crystal  symmetry  system  theory  remark  result  measured
rhombohedral lead tin sulfide (PbSnS$_{2}$)  R$\bar{3}$m  (10$\bar{1}$0)-oriented surface, t$_{film}$ = 7.1 Å  HSE06@PBE  -  electron affinity 4.02 eV  -
rhombohedral GaBSb$_{2}$  R3m  V$_\text{Ga}$[0], pure-element reservoirs, 28-atom supercell  DFT (LDA)  doubtful: it includes the strain energy of another functional's geometry  defect formation energy 0.65 eV  -
hexagonal ordered W$_{0.5}$Mo$_{0.5}$N  P6$_{3}$/mmc  O$_\text{N}$, 1 out of 16  DFT (LDA)  doubtful: it includes the strain energy of another functional's geometry  substitution energy -0.16 eV  -
trigonal ordered HfS$_{0.5}$Se$_{1.5}$  P$\bar{3}$m1  freestanding sheet, 2L  r2SCAN+D3(BJ)  -  electron affinity 5.06 eV  -
TlCl  Cmcm  Se substituting for Cl, 1 in 12  DFT-PBEsol  -  net spin moment of the cell 0.946 μB; largest spin moment on one atom 0.317 μB  -
monoclinic ordered Cd$_{0.8}$Zn$_{0.2}$Se$_{0.6}$S$_{0.4}$  Cm  -  HSE06@PBE  -  computed band gap 1.65 eV  -
tetragonal intermetallic TaAg(001)  P4/nmm  t$_{film}$ = 18.1 Å  DFT-PBEsol  -  work function 4.67 eV  -
monoclinic CuGaSSe  Cc  -  DFT-PBE  -  computed band gap 0.57 eV  CuGaSSe (I-42d): optical gap 1.92 eV (temperature not clearly stated, probably 77 K, absorption)